Calculated properties

compound & symmetry & case & theory & remark & result \\
\hline
Ni$_{2}$Co$_{3}$Ir & P3m1 & - & PBEsol+DMFT & - & largest lasting moment of a d shell in the paramagnet 0.891 μB; largest instantaneous moment of a d shell 1.656 μB; mass enhancement of the quasiparticles 2.121 \\
ScCu5 & F-43m & Lu substituting for Sc, 1 in 4 & r2SCAN meta-GGA & - & lattice constant a 6.837 Å; mean distance from the doped site to its 16 nearest neighbours 2.892 Å; change in volume per atom 1.012 % \\
K2NaInAs2 & C2/c & - & DFT-LDA & - & calculated widest gap near the Fermi level 0.501 eV; calculated gap between filled and empty levels 0.501 eV \\
HgSb$_{2}$(110) & I4$_{1}$/amd & 4.1 Å film & r²SCAN+SOC & - & electron affinity 3.57 eV \\
AuV & P4/nmm & neutral Au vacancy, 32-atom cell, V-rich & SevenNet-0 (machine-learned potential) & doubtful: it relaxed to a cell whose proportions differ from the given one's by over 8% & defect formation energy 1.47 eV \\
Zn$_{2}$Co$_{3}$Ge$_{2}$ & R-3m & - & MACE-MPA-0 (machine-learned potential) & - & elastic constant C44 62.11 GPa; Poisson's ratio (Hill average) 0.323; longitudinal speed of sound in a polycrystal 5.489 km/s; transverse speed of sound in a polycrystal 2.808 km/s; elastic Debye temperature 397.1 K \\
Al$_{6}$PtBa & P4/mmm & neutral H in an interstitial position, 32-atom cell, from the pure elements & PET-MAD-S 1.6 (machine-learned potential) & - & defect formation energy 0.11 eV \\
Al6P5Sb & C2 & (100) surface, 17.7 Å film & DFT (PBEsol) & - & electron affinity 4.61 eV \\
β-RbSiH$_{3}$ & - & - & HISS+SOC & - & mean electron mass 0.70 m_e \\
InHg$_{2}$RbTe$_{4}$(010) & I222 & 13.2 Å film & DFT-LDA & - & electron affinity 4.10 eV \\
CuNi$_{2}$Sb & - & (110)-oriented film, about 10 Å thick, with Au for the outermost Cu & r2SCAN meta-GGA & - & work function 4.81 eV \\
YRhSb & F-43m & - & r2SCAN meta-GGA & - & lattice constant a 6.521 Å \\
TaPd2 & I4/mmm & - & optB88-vdW & - & lowest optical phonon at the zone centre (negative if imaginary) 120.5 cm⁻¹ \\
Cd$_{2}$Sr & Imma & - & DFT (PBEsol) & - & calculated band gap 0.00 eV \\
Rh2Co3 & R-3m & (10-11) surface, 8.9 Å film & r2SCAN meta-GGA & - & net moment 1.57 μB/atom \\
fluorite-type CoSi2 & Fm-3m & Mg substituting for Si, 1 in 16 & SevenNet-l3i5 (machine-learned potential) & - & substitution energy 1.46 eV \\
CuMg$_{2}$LiAg$_{4}$Sc$_{8}$ & Imm2 & - & SOGGA11 & - & calculated band gap 0.00 eV \\
Al$_{3}$Ru & P4$_{2}$/mnm & - & B1WC & - & calculated band gap 0.76 eV \\
La3TiAlS7 & P63 & Si substituting for Al, 1 in 4 & DFT (PBEsol) & - & substitution energy 1.38 eV \\
Cs$_{2}$GeBr$_{5}$I & I4mm & - & r2SCAN meta-GGA & - & elastic constant C44 8.35 GPa; Poisson's ratio (Hill average) 0.267; longitudinal speed of sound in a polycrystal 2.120 km/s; transverse speed of sound in a polycrystal 1.196 km/s; elastic Debye temperature 118.9 K \\
PdCr$_{3}$N & R-3m & - & PBEsol+DMFT & not the ground state & largest lasting moment of a d shell in the paramagnet 1.046 μB; largest instantaneous moment of a d shell 2.317 μB \\
CuAu$_{3}$(110) & Pmmm & 4.1 Å film & r2SCAN meta-GGA & - & mean distance to the nearest neighbour 2.675 Å; distance between the film's outermost nuclei 2.088 Å; shortest distance between two atoms 2.607 Å \\
LiRbGeF$_{6}$(11-20) & P312 & 5.2 Å film & DFT-LDA & - & surface energy 0.38 J/m2 \\
Ni$_{6}$Co$_{2}$SiGe$_{3}$ & Pm & neutral Co vacancy (next to 5 Ge and 8 Ni), 24-atom cell & r2SCAN meta-GGA & - & density of states within about 0.4 eV of the Fermi level 0.538 states/eV per atom \\